Calculations on the removal of one surface atom as GeH(g) on clean Si0.5Ge0.5(100)-p(2×2) with asymmetric dimers after uptake of 3.3 H/nm² (1.23 nm² cell) with RPBE//r2SCAN+rVV10 (remark: not checked against measurements; an upper bound; one random arrangement of the alloy) yield an E_removal (easiest site found, any ligands from the surface) of 4.84 eV.

Calculations on Pb-doped Ge (Fd-3m, 3.4×10²⁰ cm⁻³, 0.781 at.% substitutional Pb) (periodic array of neutral dopants, at the undoped r2SCAN lattice, site symmetry -43m) with r2SCAN (remark: not checked against measurements) yield an average first-shell distance around lead of 2.632 angstrom, an off-site displacement of the lead atom of 0.00 angstrom and an average first-shell distance around the replaced atom in the undoped lattice of 2.458 angstrom.

Calculations on the reaction Zn(HCOO)* + F* → ZnF(HCOO)(g) at the added Zn atom (originally bonded to 5 F) on ZnF2(110) with one added ZnF2 unit (1.65 nm² cell) with HSE06-D3(BJ)//r2SCAN+rVV10 (remark: not checked against measurements) yield a ΔE_des of the etch product of 2.60 eV.

With PBEsol on HSE06 geometries, we obtain for a vanadium interstitial next to Au at a substitutional site in c-silicon (charge 0, spin 1, about C3v symmetry, nucleus: Si with 4 Si at 2.33 to 2.36 Å, 4.79 Å from the atom with the most spin, mean of 3 alike) a spin density integrated over the atom's Voronoi cell of 0.017 electrons.

With r2SCAN, we obtain for C at a vacancy trap on the N sublattice of Ta5N6 (tantalum nitride) (P6_3/mcm) (C next to 5 Ta and 1 N) (remark: the real crystal is probably full of vacancies, unlike this ideal one; rough, from a coarse k-mesh) a relaxation volume of 1.1 Å3.

Calculations on the reaction SiHCl3* → SiCl3* + H* on Si-terminated C54-TiSi2(111) precovered with 8.8 Br per nm² (1.36 nm² cell) with harmonic transition-state theory on RPBE//rev-vdW-DF2 (remark: the surface itself rearranges; the layer has a lower arrangement that the search missed; the search may have missed a lower arrangement of the layer; may include a further rebuilding of the surface; the layer is metastable; may be too fast, as any rise to the separated fragments isn't counted; the reactant is unbound in this method, so this means little) yield a log10 k_fwd (s⁻¹) at 200 °C of -9.8, a log10 k_fwd (s⁻¹) at 300 °C of -5.8 and a log10 k_fwd (s⁻¹) at 400 °C of -2.9.

With HSE06, we obtain for substitutional Re on the Zn site in MgZn7Se8 (magnesium zinc selenide) (F-43m) (an ordered alloy, on the 4b site with 4 Se neighbours at a mean 2.47 Å) (remark: a charge may not be stable) a most positive thermodynamically stable charge state of 3 e.

With ωB97M-V//ωB97X-D3(BJ), we obtain for gaseous NbF4(NHtBu) (name: (tert-butylamido)tetrafluoroniobium) a N 2p character of the orbital vacated on vertical ionization of 63 %, a C 2p character of the orbital vacated on vertical ionization of 16 %, a Nb 4d character of the orbital vacated on vertical ionization of 9 %, a F 2p character of the orbital vacated on vertical ionization of 6 % and an RMS radius of the orbital vacated by vertical ionization of 1.7 angstrom.